Task: estimate the GGA-PBEsol result for TiWN2 (P-6m2).
Answer: lattice parameter along the a axis 2.845 Å and unit-cell parameter c 5.571 Å

Q: What does GGA-PBE give for a Cl substitutional on Te (next to 2 Bi and 1 Sb) in a sheet of BiSbTe₃ (1 of 12 replaced)?
A: The lattice parameter along the a axis is 4.342 Å, the b is 7.741 Å, the z_max − z_min of the atomic positions is 7.418 Å, the mean distance between the dopant and its 3 nearest neighbours is 2.995 Å and the relative change in area per atom is 1.618 %.

Task: estimate the GGA-PBEsol result for Al₃NiPtCo (#38).
Answer: lattice parameter along the a axis 2.997 Å, b 4.101 Å, unit-cell parameter c 12.24 Å, D_calc 8.691 g cm⁻³, nearest-neighbor distance averaged over all atoms 2.485 Å and closest atom–atom distance 2.459 Å

Task: estimate the GGA-PBEsol result for a N substitutional on O in stishovite (silicon(IV) oxide) (+1% equibiaxial strain parallel to (001), N doping level 3.12%).
Answer: lattice parameter along the a axis 4.236 Å, unit-cell parameter c 2.672 Å, mean distance between the dopant and its 3 nearest neighbours 1.807 Å and ΔV/V (per-atom volumes) 0.258 %

Task: estimate the GGA-PBEsol result for ordered KCl₀.₅Br₀.₅ (#166).
Answer: lattice parameter along the a axis 4.522 Å and unit-cell parameter c 22.21 Å

Q: What does GGA-PBEsol give for 4H-carborundum?
A: The lattice parameter along the a axis is 3.080 Å, the unit-cell parameter c is 10.08 Å, the D_calc is 3.216 g cm⁻³, the nearest-neighbor distance averaged over all atoms is 1.886 Å and the smallest separation between two non-hydrogen atoms is 1.884 Å.
Measurements on SiC (P63mc) find a = 3.08 Å (4H, may contain about 1 at% Al, X-ray diffraction) and a density of 3.21 g/cm³ (4-layer polytype, ceramic, sintered, mixed 4H/6H, powder with 0.6 wt% O).

Task: estimate the GGA-PBEsol result for a Mn substitutional on Pt in Ni₄Pd₃Pt₂Fe₃ (#10) (1 of 4 replaced).
Answer: lattice parameter along the a axis 5.246 Å, b 3.656 Å, unit-cell parameter c 8.276 Å, mean distance between the dopant and its 12 nearest neighbours 2.595 Å and ΔV/V (per-atom volumes) -0.915 %

Q: What does DFT-LDA give for a Sb substitutional on Sn (site 1 of 3) in ordered Sn₀.₃₇₅Si₀.₆₂₅ (#160) (+1.6% equibiaxial strain parallel to (0001), Sb doping level 16.7%)?
A: The lattice parameter along the a axis is 4.182 Å, the unit-cell parameter c is 39.82 Å, the mean distance between the dopant and its 4 nearest neighbours is 2.650 Å and the ΔV/V (per-atom volumes) is -0.485 %.

Q: What does GGA-PBE give for a 2D form of SnZrSe₄?
A: The lattice parameter along the a axis is 3.783 Å, the b is 6.781 Å and the z_max − z_min of the atomic positions is 3.200 Å.

Task: estimate the GGA-PBEsol result for Al₇Ni (#12).
Answer: lattice parameter along the a axis 5.545 Å, b 5.545 Å and unit-cell parameter c 8.265 Å

Task: estimate the GGA-PBEsol result for a Cl substitutional on S in ordered CdS₀.₅Se₀.₅ (#156) (doped with 11.1% chlorine).
Answer: lattice parameter along the a axis 4.245 Å, unit-cell parameter c 6.916 Å, mean distance between the dopant and its 4 nearest neighbours 2.795 Å and ΔV/V (per-atom volumes) 1.877 %

Q: What does r²SCAN give for a Te substitutional on Sb (site 3 of 6) in Al₃GaIn₂Sb₆ (#8) (doped with 5.56% tellurium)?
A: The lattice parameter along the a axis is 14.86 Å, the b is 4.458 Å, the unit-cell parameter c is 12.65 Å, the mean distance between the dopant and its 4 nearest neighbours is 2.862 Å and the ΔV/V (per-atom volumes) is 1.060 %.

Q: What does GGA-PBE give for ordered Ga₀.₅Al₀.₅As (#5)?
A: The lattice parameter along the a axis is 12.87 Å, the b is 5.747 Å, the unit-cell parameter c is 8.140 Å, the D_calc is 4.303 g cm⁻³, the nearest-neighbor distance averaged over all atoms is 2.486 Å and the lattice angle β of the conventional cell is 108.5 degrees.

Q: What does DFT-LDA give for a W substitutional on Ta in ordered LiTa₀.₅Nb₀.₅O₃ (#146) (1 of 4 replaced)?
A: The lattice parameter along the a axis is 5.081 Å, the unit-cell parameter c is 13.66 Å, the mean distance between the dopant and its 6 nearest neighbours is 1.932 Å and the ΔV/V (per-atom volumes) is -0.076 %.

Task: estimate the rVV10 result for Pd₅CoI₂ (#139).
Answer: lattice parameter along the a axis 4.053 Å, unit-cell parameter c 20.26 Å, D_calc 8.432 g cm⁻³, nearest-neighbor distance averaged over all atoms 2.751 Å and mean interlayer d-spacing 10.13 Å

Q: What does GGA-PBEsol give for a Ga substitutional on Sn in SnGeSiN₄ (#9) (1 of 4 replaced)?
A: The lattice parameter along the a axis is 6.855 Å, the b is 9.829 Å, the unit-cell parameter c is 5.929 Å, the mean distance between the dopant and its 4 nearest neighbours is 1.879 Å and the ΔV/V (per-atom volumes) is -1.771 %.

Task: estimate the GGA-PBE result for In4Sb3As (P-43m).
Answer: lattice parameter along the a axis 6.527 Å

Task: estimate the GGA-PBE result for chalcopyrite zinc germanium diarsenide.
Answer: lattice parameter along the a axis 5.763 Å and unit-cell parameter c 11.33 Å
When ZnGeAs2 (I-42d) is measured, a = 5.672, c = 11.153 Å (chalcopyrite, 298 K).

Q: What does GGA-PBEsol give for AlIrCu (#47)?
A: The lattice parameter along the a axis is 2.781 Å, the b is 4.103 Å and the unit-cell parameter c is 4.224 Å.

Task: estimate the GGA-PBEsol result for an In substitutional on Cd in CdLiC₁₂ (#191) (1 of 4 replaced).
Answer: lattice parameter along the a axis 4.287 Å, unit-cell parameter c 10.16 Å, mean distance between the dopant and its 12 nearest neighbours 3.514 Å and ΔV/V (per-atom volumes) -4.529 %

Task: estimate the GGA-PBEsol result for an O substitutional on N (site 4 of 4) in ordered Mg₀.₅Zn₀.₅SiN₂ (#7) (1 of 16 replaced).
Answer: lattice parameter along the a axis 5.042 Å, b 5.277 Å, unit-cell parameter c 8.137 Å, mean distance between the dopant and its 2 nearest neighbours 1.737 Å and ΔV/V (per-atom volumes) 1.330 %

Q: What does GGA-PBEsol give for a Ga substitutional on Zn (site 2 of 4) in Zn₂MgO₃ (#156) (1 of 12 replaced)?
A: The lattice parameter along the a axis is 3.258 Å, the unit-cell parameter c is 15.53 Å, the mean distance between the dopant and its 4 nearest neighbours is 1.892 Å and the ΔV/V (per-atom volumes) is 0.689 %.

Q: What does GGA-PBEsol give for a S substitutional on F (next to 1 Ba, 2 F and 2 Sr) in ordered Ba₀.₅Sr₀.₅FI (#11) (1 of 8 replaced)?
A: The lattice parameter along the a axis is 8.066 Å, the b is 4.594 Å, the unit-cell parameter c is 11.06 Å, the mean distance between the dopant and its 5 nearest neighbours is 3.059 Å and the ΔV/V (per-atom volumes) is -0.829 %.

Q: What does GGA-PBE give for ordered Si₀.₅Ge₀.₅ (#44)?
A: The lattice parameter along the a axis is 3.971 Å, the b is 3.974 Å and the unit-cell parameter c is 28.01 Å.